Calculated properties

DFT (PBEsol) gives CdInScSe$_3$ in No. 63 (using the ScInZnSe$_3$ cell parameters) (remark: doubtful) a mean electronic relative permittivity of 13.21 and a long-wavelength refractive index (mean over directions) of 3.635. N12 predicts that HgPbS2 in P-4m2 (remark: doubtful) has a mean electronic relative permittivity of 7.548 and a long-wavelength refractive index (mean over directions) of 2.747. DFT (PBEsol) gives CaCu$_2$GeS$_4$ in No. 121 (remark: doubtful) a mean electronic relative permittivity of 7.898 and a long-wavelength refractive index (mean over directions) of 2.810. r2SCAN+D3(BJ)-ATM gives Mg2ZrO4 in C2/m a mean electronic relative permittivity of 3.290 and a long-wavelength refractive index (mean over directions) of 1.814. DFT (PBEsol) gives CdNaO$_2$Tl in No. 12 (remark: doubtful) a mean electronic relative permittivity of 6.579 and a long-wavelength refractive index (mean over directions) of 2.565. DFT (PBEsol) gives tetragonal Cs5AuSOSe in P4mm a mean electronic relative permittivity of 3.634, a long-wavelength refractive index (mean over directions) of 1.906 and a birefringence (extraordinary less ordinary index) of 0.125. r2SCAN meta-GGA gives barium orthosilicate (Ba$_2$SiO$_4$) in No. 139 a mean electronic relative permittivity of 3.949, a long-wavelength refractive index (mean over directions) of 1.987 and a birefringence (extraordinary less ordinary index) of -0.043. When Ba2SiO4 (Pnma) is measured, the refractive index is 1.83 (at 589 nm, greatest principal value). DFT (PBEsol) gives BaPb$_3$S$_5$SeSr$_2$ in No. 8 a mean electronic relative permittivity of 7.702 and a long-wavelength refractive index (mean over directions) of 2.775.